Within LAK on r²SCAN geometries, an O atom (bonded to 2 In and 2 Ga; to 1 In and 2 Ga without the defect; 3.33 Å from the defect) at an O vacancy holding two H (charge +2; as one H on metal and a hydroxyl; the missing O was bonded to 2 In and 1 Ga; nearest metals Ga at 1.9 Å, In at 2.3 Å, In at 2.4 Å, In at 3.4 Å and Ga at 3.5 Å) in amorphous indium gallium oxide with an atomic In:Ga ratio of 1:2 (remark: such values missed their lab check; a learned potential made the glass; includes a lasting rearrangement of the glass) is found to have a C_Q(¹⁷O) of 4.01 MHz.